NaInO2 (sodium indate) (R-3m), (10-10)-oriented surface, 5.7-Å-thick slab | DFT-PBE | VBM depth below vacuum 5.74 eV
tantalum niobium nitride TaNbN2 (P-6m2), neutral niobium-site vacancy, 36-atom cell, chemical potentials of the pure elements | MACE-MPA-0 (machine-learned potential) | ΔE_f 2.18 eV